Computed values

At the r2SCAN level, Ni substituting for Si at the Σ3 (111)[1-10] symmetric tilt grain boundary in fluorite NiSi2 (one antisite atom per 0.88 nm²) (remark: not checked against measurements) shows a Rice-Wang change in reversible work of separation per antisite atom (negative if embrittling), antisite atom at its energetically preferred site on either cleaved surface of -1.31 eV, an antisite-induced change in the work of separation per area, most stable site on either fracture surface of -0.24 J/m2 and a surface segregation energy E_seg^surf relative to the antisite in bulk NiSi2, antisite at its most stable site on either fracture surface (negative if bound) of 0.25 eV.
According to RPBE, nickel substituted for silicon at the (101) twin boundary in MnP-structured NiSi (antisite coverage of 1 atom per 1.01 nm²) (remark: not checked against measurements; the fracture surfaces are metastable) has a Rice-Wang change in reversible work of separation per antisite atom (negative if embrittling), antisite atom at its energetically preferred site on either cleaved surface of -0.51 eV.
At the r2SCAN level, Mo substituting for Si at the coincidence interface of tetragonal MoSi2(110) with Ta-terminated WC-type TaN(0001) (one antisite atom per 0.71 nm², matched at 4:9 surface cells, rotated by 0.1°, TaN strained by 2.8% and 2.5%) (remark: this method missed its lab check; an idealized interface, with no sites tried inside the TaN; the host has moments that may be an artifact; the conductor would break within itself first) shows a ΔW_sep per antisite (Rice–Wang), antisite on the MoSi2 fracture surface, negative if embrittling of -0.20 eV and an areal change in work of separation, antisite atom on the MoSi2 fracture surface of -0.05 J/m2.
According to PBEsol, Si substituting for Co at the coincidence interface of B20 CoSi(001) with TiN(001) (interface area per antisite atom 0.77 nm², commensurate at 4:9 surface cells, 0° twist, TiN strains -2.4% / -2.4%) (remark: the same calculation in r2SCAN missed its lab check; an idealized interface, with no sites tried inside the TiN; the interface was relaxed in a higher electronic state) has a ΔW_sep per antisite (Rice–Wang), antisite on the CoSi fracture surface, negative if embrittling of -0.53 eV.
According to PBEsol, Co substituting for Al at the coincidence interface of CoAl(110) with Si-terminated 3C-SiC(111) (one antisite atom per 0.90 nm², matched at 8:11 surface cells, rotated by 12.4°, SiC strained by 3.1% and -3.3%) (remark: the same calculation in r2SCAN missed its lab check; an idealized interface, with no sites tried inside the SiC; the host has moments that may be an artifact; the interface was relaxed in a higher electronic state) has a ΔW_sep per antisite (Rice–Wang), antisite on the CoAl fracture surface, negative if embrittling of 0.33 eV.
At the r2SCAN level, Mo substituting for Si at the (114)[1-10] symmetric tilt grain boundary in C11b MoSi2 (one antisite atom per 0.81 nm²) (remark: not checked against measurements; the fracture surfaces are metastable; the host has moments that may be an artifact) shows a Rice-Wang change in reversible work of separation per antisite atom (negative if embrittling), antisite atom at its energetically preferred site on either cleaved surface of 0.61 eV, an antisite-induced change in the work of separation per area, most stable site on either fracture surface of 0.12 J/m2 and a surface segregation energy E_seg^surf relative to the antisite in bulk MoSi2, antisite at its most stable site on either fracture surface (negative if bound) of -2.55 eV.
According to PBEsol, Mo substituting for Si at the coincidence interface of tetragonal MoSi2(110) with Ti-terminated TiN(111) (one antisite atom per 0.71 nm², matched at 4:9 surface cells, rotated by 0.1°, TiN strained by 0.9% and 0.6%) (remark: the same calculation in r2SCAN missed its lab check; an idealized interface, with no sites tried inside the TiN; the conductor would break within itself first) has a ΔW_sep per antisite (Rice–Wang), antisite on the MoSi2 fracture surface, negative if embrittling of -0.69 eV.
According to PBEsol, Si substituting for Co at the coincidence interface of B20 CoSi(001) with Ru(0001) (area per antisite 0.96 nm², commensurate at 5:15 surface cells, twist angle of 11.6°, in-plane strains of 2.5% and -1.4% in Ru) (remark: the same calculation in r2SCAN missed its lab check; an idealized interface, with no sites tried inside the Ru; the interface was relaxed in a higher electronic state; the conductor would break within itself first) has a change in work of separation per antisite atom (Rice–Wang), antisite on the Ru fracture surface, negative for embrittlement of -0.61 eV.
According to PBEsol, Al replacing Sc at the coincidence heterointerface of Al3Sc(111) and the Ta-terminated (0001) face of WC-prototype TaN (interface area per antisite atom 0.87 nm², commensurate at 1:4 surface cells, 0° twist, TaN strains -1.6% / -1.6%) (remark: the same calculation in r2SCAN missed its lab check; an idealized interface, with no sites tried inside the TaN; the conductor would break within itself first) has a ΔW_sep per antisite (Rice–Wang), antisite on the Al3Sc fracture surface, negative if embrittling of -0.01 eV.
At the PBEsol level, Al substituting for Sc at the coincidence interface of Al3Sc(111) with Si-terminated 3C-SiC(111) (interface area per antisite atom 1.16 nm², commensurate at 4:13 surface cells, 13.9° twist, SiC strains 4.1% / 4.1%) (remark: the same calculation in r2SCAN missed its lab check; an idealized interface, with no sites tried inside the SiC; the conductor would break within itself first) shows a ΔW_sep per antisite (Rice–Wang), antisite on the Al3Sc fracture surface, negative if embrittling of 0.30 eV.
According to RPBE, Ni_Al at the Σ5 (310)[001] STGB of CsCl-type NiAl (antisite coverage of 1 atom per 0.78 nm²) (remark: not checked against measurements) has a Rice-Wang change in reversible work of separation per antisite atom (negative if embrittling), antisite atom at its energetically preferred site on either cleaved surface of 0.47 eV.
At the r2SCAN level, Mo substituting for Si at the coincidence interface of tetragonal MoSi2(110) with N-terminated wurtzite AlN(000-1) (one antisite atom per 0.71 nm², matched at 4:9 surface cells, rotated by 0.1°, AlN strained by -2.8% and -3.1%) (remark: this method missed its lab check; an idealized interface, with no sites tried inside the AlN; the conductor would break within itself first; the fracture surfaces are metastable) shows a ΔW_sep per antisite (Rice–Wang), antisite on the MoSi2 fracture surface, negative if embrittling of -0.87 eV and an areal change in work of separation, antisite atom on the MoSi2 fracture surface of -0.20 J/m2.
At the r2SCAN level, Ir_Al at the Σ5 (310)[001] STGB of CsCl-type IrAl (antisite coverage of 1 atom per 0.85 nm²) (remark: not checked against measurements) shows a Rice-Wang change in reversible work of separation per antisite atom (negative if embrittling), antisite atom at its energetically preferred site on either cleaved surface of 1.16 eV, an antisite-induced change in the work of separation per area, most stable site on either fracture surface of 0.22 J/m2 and a surface segregation energy E_seg^surf relative to the antisite in bulk IrAl, antisite at its most stable site on either fracture surface (negative if bound) of -0.60 eV.
According to r2SCAN, Al on the Cu site at the metastable symmetric Σ5 [001] tilt boundary with (310) boundary plane in θ-CuAl2 (antisite coverage of 1 atom per 0.91 nm²) (remark: not checked against measurements) has a Rice-Wang change in reversible work of separation per antisite atom (negative if embrittling), antisite atom at its energetically preferred site on either cleaved surface of -0.75 eV, an antisite-induced change in the work of separation per area, most stable site on either fracture surface of -0.13 J/m2 and a surface segregation energy E_seg^surf relative to the antisite in bulk CuAl2, antisite at its most stable site on either fracture surface (negative if bound) of -1.01 eV.
At the RPBE level, Ti substituting for Si at the coincidence interface of C54 TiSi2(001) with bcc Ta(110) (one antisite atom per 1.18 nm², matched at 6:15 surface cells, rotated by 10.7°, Ta strained by 1.6% and 0.2%, with a the shortest axis and c the longest) (remark: the same calculation in r2SCAN missed its lab check; an idealized interface, with no sites tried inside the Ta; the conductor would break within itself first) shows a change in work of separation per antisite atom (Rice–Wang), antisite on the Ta fracture surface, negative for embrittlement of 2.77 eV.
At the PBEsol level, Si substituting for Co at the Σ11 (113)[1-10] symmetric tilt grain boundary in fluorite CoSi2 (one antisite atom per 0.94 nm²) (remark: not checked against measurements; the fracture surfaces are metastable) shows a Rice-Wang change in reversible work of separation per antisite atom (negative if embrittling), antisite atom at its energetically preferred site on either cleaved surface of -1.88 eV.